Na₃Np₄O₁₂ (space group R3̄) was studied in r2SCAN+U, where its net spin moment equals 0.00 μB/atom.
Within r2SCAN meta-GGA, Co₅Zn₂GaB₂ (space group P4/mbm) is found to have a per-atom electron population of the occupied Co(3d) states of 8.0, an occupied Co 3d band centre relative to E_F of -1.77 eV, a per-atom electron population of the occupied Zn(3d) states of 10, an occupied Zn 3d band centre relative to E_F of -7.22 eV, a per-atom electron population of the occupied Ga(4s) states of 1.2 and an occupied Ga 4s band centre relative to E_F of -7.55 eV.